DFT results

Task: estimate the r²SCAN result for calcite-type AlBO3 (remark: without LO-TO splitting).
Answer: highest-frequency Γ mode without LO–TO splitting 1265 cm-1

Task: estimate the perturbation theory (r2SCAN) result for CdSbAs [I2_12_12_1] (temperature: 600, bands: hse06, carriers: holes, doping: 19).
Answer: electronic relative permittivity εel provided to AMSET 15.4

Task: estimate the Boltzmann equation in r2SCAN+U result for spinel Cu2GeO4 [I41/amd].
Answer: proportion of κ_lat due to intermode phonon tunnelling at 300 K (Boltzmann transport, r²SCAN+U) 2.75 % and r2SCAN+U BTE mode-averaged phonon linewidth normalized by frequency at 300 K 1.11 %

Q: What does r²SCAN give for Al4Ga3Ag2TlSe12 [P2_1]?
A: The net magnetization is 0.00 μB per atom.